Calculated properties

Calculations on surface reaction Ti(CH3)Cl3* → TiCl3* + CH3* over Si-terminated C54-phase TiSi2(111) pre-covered by 10.3 Cl atoms per square nanometre (1.36 nm² cell) with harmonic transition-state theory on optB88-vdW//rev-vdW-DF2 (remark: the same calculation in rev-vdW-DF2 missed its lab check on clean surfaces' barriers; the layer has a lower arrangement that the search missed; the surface itself rearranges; counts from the reactant's rearranged layer; may include a further rebuilding of the surface; may be too fast, as any rise to the separated fragments isn't counted) yield a log10 of the reaction probability per collision from the gas (300 °C, if the layer doesn't block it) of -9.8.
Calculations on an As dangling bond (backed by two Ga and one In) near the interface of Al2O3 on In0.5Ga0.5As(110) (1.0 Å into the In0.5Ga0.5As from interface 1, the upper (110) face of In0.5Ga0.5As against Al2O3, total charge 0, reaction: As• + NH3 → As-NH2 + H) with r²SCAN + harmonic transition-state theory (remark: one path at one site in one model; the released atom ends up bonded, not free; an end point may not be fully relaxed; more than one step, with one saddle converged; only H's modes are counted; no tunnelling; not checked against measurements) yield a kinetic isotope effect on the reverse rate, hydrogen over deuterium (at 125 °C) of 2.7 and a kinetic isotope effect on the reverse rate, hydrogen over deuterium (at 400 °C) of 1.8.
Calculations on substitutional S on the C site complexed with a F interstitial defect (S(C)–F(i)) in 4H-carborundum [P63mc, no. 186] (in its lowest form at each charge) with HSE06 (remark: not checked against measurements) yield a change in formation energy at a hydrostatic volume change of -1.5% (charge -1, Fermi level at the valence band top) of 402 meV, a change in formation energy at a hydrostatic volume change of +1.5% (charge -1, Fermi level at the valence band top) of -393 meV, a change in formation energy at +2% biaxial strain in the (001) plane (charge -1, Fermi level at the valence band top) of -1080 meV, a change in formation energy at -1% strain under uniaxial stress along [100] in the most favourable orientation (charge -1, Fermi level at the valence band top) of 101 meV and a change in formation energy at +1% strain under uniaxial stress along [100] in the most favourable orientation (charge -1, Fermi level at the valence band top) of -245 meV.
Calculations on a shorted capacitor of polar (Pca21) ZrO2 (001) between RhAl(110) electrodes (8 cation planes thick, CsCl-type RhAl strained to fit the film, abrupt single-domain model, polarization counted from cubic fluorite, polarized from bottom to top, with one O moved from the film's outermost layer into the electrode at the bottom interface, one per 80 Å², neutral cell) with PBEsol with a finer k-mesh on r²SCAN+rVV10 geometries (remark: the same calculation in r2SCAN+rVV10 missed its lab check; the moved atom left the layer that it was put in) yield an energy to move that O into the electrode of 1.37 eV.
With HISS, we obtain for Mg on Hf's site near the interface of amorphous HfO2 on amorphous SiO2 (0.2 Å into the amorphous SiO2 from interface 2, at a site bonded to 7 O, Fermi level at the VBM of amorphous HfO2, against hcp Mg and hcp Hf) (remark: one site in one model; includes a wider rearrangement of the stack; not converged with the cell's size; a hybrid's energy for a metal is a doubtful reference; not checked against measurements) a formation energy (charge 0) of 6.22 eV.
With r²SCAN+rVV10, we obtain for the etch step (*O)3Si(OH) + HCl(g) → (*O)3SiCl + H2O(g) (HCl replacing OH) on a-SiO2 slab carrying 1.4 free OH per nm² of surface (at the Si that starts bonded to O at 1.62, O at 1.64, O at 1.64 and O at 1.66 Å, whose 1.62 Å bond breaks, 1.45 nm² cell) (remark: not checked against measurements; one patch of a glass that a learned potential made; one site of one small amorphous model; the surface is metastable, as it has a lower form) an adsorption energy before reaction (negative if bound) of -0.50 eV.
Calculations on m-phase HfO2 (P21/c) with a tin content of 6.25% of all cations (clamped to the polar phase's (001) plane at +2% biaxial strain, in its own lowest orientation, one quasi-random Hf30Sn2O64 cell) with PBEsol (remark: not checked against measurements) yield an energy relative to the polar Pca21 film of -85.5 meV per formula unit.
Calculations on the gas-phase dissociative electron attachment e⁻ + MgCp(NHMe) → MgCp⁻ + NHMe with CCSD(T)//ωB97X-D3(BJ) (remark: not checked against measurements) yield a thermochemical threshold energy at 0 K of 2.27 eV.
Calculations on the recoil ejection of SiF from the surface of initially bare Si(100), with buckled dimers (p(2×2)), then modified (added F: 5.1 per nm²) (kick along the outward normal to the group SiF as a whole, which has 3 Si-Si bonds to the surface and whose Si lies 1.51 Å below the highest atom, 1.18 nm² cell at 0 K, one trajectory after a recoil of 8.243 eV) with r²SCAN molecular dynamics yield a gain in potential energy (at 109.4 fs) of 6.49 eV and a gain in potential energy (at 135.55 fs) of 6.58 eV.
With rev-vdW-DF2, we obtain for the H-transfer step from adsorbed CH3CH(CH3)OH to the Co(0001) surface, CH3CH(CH3)OH* → CH3CH(CH3)O* + H* (remark: this method missed its lab check) an activation barrier from the adsorbed reactant of 0.73 eV and an energy of the transition state relative to the gas-phase reactant of 0.03 eV.
With ωB97M-V/SMD//B3LYP-D4, we obtain for aqueous Si(OH)3-SiH2PH2 (before any attack on the bond shown by the dash) a Si-Si Wiberg bond order (bond to the leaving group) of 0.87, an intrinsic atomic orbital charge on the central Si of 1.57 e, an intrinsic atomic orbital charge on the leaving Si of 0.27 e, a HOMO energy of -9.053 eV and a LUMO energy (may be a diffuse state) of 0.710 eV.
With rev-vdW-DF2 + harmonic transition-state theory, we obtain for inward diffusion of Si at the Rh(110) surface (1.6 Si atoms/nm², from its most stable site on the surface to that 2.15 to 4.3 Å deep) (remark: not checked against measurements; a whole plane shifted sideways, so it may depend on the slab's size; the saddle leads to a state with a displaced host atom) a log10 of the rate constant in s⁻¹ (200 °C) of -31.7, a log10 of the rate constant in s⁻¹ (300 °C) of -24.0 and a log10 of the rate constant in s⁻¹ (400 °C) of -18.6.
Calculations on upward diffusion of subsurface fluorine at the Si/Ti-terminated (0001) facet of Ti5Si3 (the most weakly bound atom of an adsorbed layer of 4.2 F atoms/nm² (2 per cell), with the others left on the surface, from its most stable site 2.15 to 4.3 Å deep to that up to 2.15 Å deep) with r²SCAN+rVV10 on rescaled rev-vdW-DF2 geometries (remark: not checked against measurements; the slab may have a lower magnetic state) yield an overall barrier (without zero-point energy) of 2.43 eV.
With ωB97X-D3(BJ), we obtain for the transition state of the gas-phase abstraction Rh(MeCp)(chd) + CH3 → Rh(cyclo[CH2CHCHCHCHCH])(MeCp) + CH4 (doublet path; chd: 1,3-cyclohexadiene) a C-H distance (breaking bond) of 1.26 Å, a C-H Mayer bond order (breaking bond) of 0.59, a C-H distance (forming bond) of 1.46 Å and a C-H Mayer bond order (forming bond) of 0.45.
With r2SCAN, we obtain for interstitial O near the interface of ZrO2/SiO2 on Si(001) (0.6 Å into the Si from interface 1, the upper (001) face of Si against SiO2, bonded to 2 Si at charge 0, Fermi level at the VBM of Si, against O2 molecules) (remark: one site in one model; the defect moves or rebonds away from this site; not converged with the cell's size; not checked against measurements) a formation energy (charge 0) of -4.58 eV.
With optB88-vdW//rev-vdW-DF2, we obtain for the reaction Cu(acac)2(g) + Zn(C2H5)2(g) → Cu(s) + Zn(g) + Hacac(g) + CH3C(CH2)OH(g) + CH2CO(g) + 2 C2H4(g) (Hacac: acetylacetone (enol), acac: acetylacetonate) (remark: this method missed its lab check, putting depositions too far uphill) an electronic reaction energy of 2.78 eV, a reaction free energy with each gas at 1 bar (200 °C) of -0.26 eV, a reaction free energy with each gas at 1 bar (300 °C) of -0.84 eV and a reaction free energy with each gas at 1 bar (400 °C) of -1.41 eV.
Calculations on substitutional Cu on the Zn site complexed with substitutional Ga on the Zn site (CuZn–GaZn) in zinc monoxide (in its lowest form at each charge) with HSE06 (remark: not checked against measurements) yield a relaxation volume (charge 0) of 1.2 Å³, a slope of the formation energy with tensile biaxial strain in the (001) plane (charge 0) of -4 meV/%, a slope of the formation energy with tensile strain under uniaxial stress along [100] (charge 0, minimum over orientations) of -7 meV/% and a slope of the formation energy with tensile strain under uniaxial stress along [100] (charge 0, maximum over orientations) of 3 meV/%.
Calculations on an adatom of Ga on free-standing monolayer 2H-MoTe2 with dielectric-dependent range-separated hybrid r²SCAN (remark: such values missed their lab check) yield a transition level above valence band (+1/0) of 1.19 eV, a transition level below conduction band (+1/0) of 0.71 eV and a transition level relative to the vacuum level (+1/0) of -4.21 eV.
With PBEsol ΔSCF on r²SCAN+rVV10 geometries, we obtain for a Hf atom (bonded to 4 N, and to P of the surface) of intact adsorbed Hf(NMe2)4 on bare, unpassivated (110) InP (coverage 0.68 per nm²) (remark: not checked against measurements; less sure for a transition metal in a compound) a core-level Hf 4f7/2 binding-energy shift (relative to Hf bonded to 4 N in gaseous Hf(NMe2)4) of 0.53 eV.
With DD-r²SCAN, we obtain for a substitutional vanadium dopant in cubic diamond (carbon) (net spin 1 μB at charge 0 and 2 μB at charge -1) (remark: such values missed their lab check) a vertical emission energy if radiative (electron capture at charge 0) of 2.48 eV, a vertical photoionization energy (electron release from charge -1) of 2.59 eV, a vertical emission energy if radiative (hole capture at charge -1) of 3.00 eV and a vertical photoionization energy (hole release from charge 0) of 3.10 eV.
With r²SCAN-D4/SMD//B3LYP-D4 with no outer waters, we obtain for the aqueous conversion of [Y(C6H5O2)(H2O)6]²⁺ (dodecahedral, singlet, ligand bound by 1 phenolic O and 1 phenolic OH, protonated at coordinated phenolic O) to [Y(C6H5O2)(H2O)5]²⁺ (capped trigonal prismatic, singlet, ligand bound by 1 phenolic O and 1 phenolic OH, protonated at coordinated phenolic O) (balanced by liquid water; ligand, in any protonation state: catecholate) (remark: not checked against measurements) a standard Gibbs energy change at 25 °C of 7.5 kJ/mol.
Calculations on an O atom (in C4H10AlO; bonded to C and Al, and to Al of the surface) of the adsorbed product of the step O-H* + AlMe2(OiPr) → O-AlMe(OiPr)* + CH4 on chlorinated α-Al2O3(0001), with 5.1 terminal Cl and 5.1 bridging OH per nm² (coverage 0.73 per nm²) with PBEsol ΔSCF on r²SCAN+rVV10 geometries (remark: not checked against measurements; the product may have lower forms) yield a core-level O 1s binding-energy shift (relative to O bonded to C and Al in gaseous AlMe2(OiPr)) of 1.74 eV.
With HISS, we obtain for a Si dangling bond (backed by three Si, a centre of the Pb family) with added H near the interface of SiO2/Si(001) interface (model 2) (1.3 Å into the Si from interface 2) (remark: one site in one model; a lower structure may be missing; the same calculation in HSE06 missed its lab check) a binding energy (positive if bound) relative to a free H atom (charge 0 before and after) of 3.45 eV, a binding energy (positive if bound) relative to a free H atom (Fermi level at the VBM of Si) of 3.45 eV, a binding energy (positive if bound) relative to a free H atom (Fermi level at mid-gap of Si) of 3.45 eV and a binding energy (positive if bound) relative to a free H atom (Fermi level at the CBM of Si) of 3.12 eV.
With r²SCAN+rVV10, we obtain for the band of the rock of CH3 bonded to C (mixed with the wag of CH2 bonded to C and Zn; the 2nd highest in wavenumber of 3 such; one mode per cell) at the reacting site after the step ZnEt2 → ZnEt* + Et* on pristine Ir(111) slab (1.0 nm² cell) (remark: noisy force constants; the product may have lower forms) a share of the named motion in the band of 48 %.
Calculations on substitutional N on the O site complexed with substitutional W on the Hf site (NO–WHf) in ordered Hf0.5Zr0.5O2 [Pc, no. 7] (polar orthorhombic phase, Hf and Zr in alternate (001) planes, charge 0, spin 1/2, on the O site with 2 Hf and 1 Zr at a mean 2.11 Å, about C1 symmetry, nucleus: W with 1 N at 1.77 Å and 5 O at 1.99 to 2.30 Å, part of the defect and with the most spin) with PBEsol on HSE06 geometries (remark: transition-metal guests' couplings missed their lab check; much of the isotropic part may be the PAW potential's error; the PAW potential made test molecules' isotropic parts too large; the orbital term is left out, and may be large; the isotropic part lacks core polarization) yield an isotropic ¹⁸³W hyperfine coupling a of -108 MHz.
With r²SCAN on HSE06 geometries, we obtain for substitutional Y on the Hf site (YHf) in hafnium(IV) oxide [Pca21, no. 29] (charge +1, spin 1, about C1 symmetry, nucleus: O with 3 Hf at 2.06 to 2.30 Å and 1 O at 2.32 Å, 2.81 Å from the atom with the most spin) (remark: a lower, rearranged state exists; the defect's images may have set the spin's place; the electron may be partly the host's own) a quadrupole coupling eQVzz/h of ¹⁷O of -5.76 MHz and a net spin on the atom (in its Voronoi cell) of 0.361 electrons.
With ωB97X-D3(BJ), we obtain for gaseous MnCp(CO)(CNMe) (name: carbonyl(cyclopentadienyl)(methyl isocyanide)manganese) (remark: a ground state's spin is unsure) a Hirshfeld charge on the Mn atom of 0.06 e, a Hirshfeld charge on the cyclopentadienyl ligand of -0.08 e, a Hirshfeld charge on the carbonyl ligand of -0.15 e, a Hirshfeld charge on the methyl isocyanide ligand of 0.16 e, a Hirshfeld spin population on the Mn atom of 1.92 and a Hirshfeld spin population on the cyclopentadienyl ligand of 0.06.
With PBEsol ΔSCF on HSE06 geometries, we obtain for a Hf atom (bonded to 6 O at 2.01 to 2.31 Å and 2 F at 2.24 to 2.52 Å; bonded to the added F; 0.2 Å into the amorphous HfO2 from the interface) at an O vacancy with added 2 F (charge 0; 1.4 Å into the amorphous HfO2 from the interface) in a stack of amorphous HfO2 on amorphous InGa3Zn2O8 (remark: atoms' shifts narrowly missed their lab check; one small model of the interface; includes a wider rearrangement of the stack; the frozen core made Hf's shifts 21% too large in test molecules) a core-level Hf 4f binding-energy shift (relative to the same atom without the defect) of 0.27 eV, an initial-state part of the Hf 4f shift (relative to the same atom without the defect) of 0.25 eV and a final-state (screening) part of the Hf 4f shift (relative to the same atom without the defect) of 0.02 eV.
With r²SCAN-D4//ωB97X-D3(BJ), we obtain for the product complex of the gas-phase abstraction B(CH3)3 + NH2 → B(CH2)(CH3)2 + NH3 (doublet) (remark: not checked against measurements) an enthalpy at 298 K relative to the separated reactants of -87.7 kJ/mol.
Calculations on the reaction TiCl4 → TiCl3* + Cl* (dissociative adsorption) on uncovered Pd(111) surface (1.05 nm² cell) with transition-state theory on r²SCAN+rVV10 (remark: this method missed its lab check on barriers; r2SCAN+rVV10's magnetism here may be an artefact) yield a log10 of the rate constant of crossing the barrier in s⁻¹ (from the adsorbed state, 100 °C) of 11.3, a log10 of the rate constant of crossing the barrier in s⁻¹ (from the adsorbed state, 200 °C) of 11.6, a log10 of the rate constant of crossing the barrier in s⁻¹ (from the adsorbed state, 300 °C) of 11.9 and a log10 of the rate constant of crossing the barrier in s⁻¹ (from the adsorbed state, 400 °C) of 12.0.
Calculations on an N atom (in C2H6N; bonded to 2 C, and to 2 Pt of the surface) of the adsorbed product of the step Hf(NMe2)4 → Hf(NMe2)3* + NMe2* on pristine platinum (111) substrate (coverage 0.94 per nm²) with r²SCAN ΔSCF on r²SCAN+rVV10 geometries (remark: not checked against measurements; the program warned about the relaxation's electronic state; the product may have lower forms) yield a core-level N 1s binding-energy shift (relative to N bonded to 2 C and Hf in gaseous Hf(NMe2)4, after adding the adsorbate-free surface's work function) of 1.39 eV, an initial-state part of the N 1s shift (relative to N bonded to 2 C and Hf in gaseous Hf(NMe2)4, after adding the adsorbate-free surface's work function) of 4.62 eV and a final-state (screening) part of the N 1s shift (relative to N bonded to 2 C and Hf in gaseous Hf(NMe2)4, after adding the adsorbate-free surface's work function) of -3.23 eV.
With rev-vdW-DF2, we obtain for Cu-for-Ti substitution at one site 2.2 Å below the TiN(100) surface a height of Cu above the clean surface's top atoms of -1.90 Å, a displacement of Cu from the lattice site of 0.30 Å, a distance from Cu to the nearest N of 2.09 Å, a distance from Cu to the nearest Ti of 2.73 Å, a Bader charge of Cu of 0.66 e and a largest displacement of a host atom of 0.18 Å.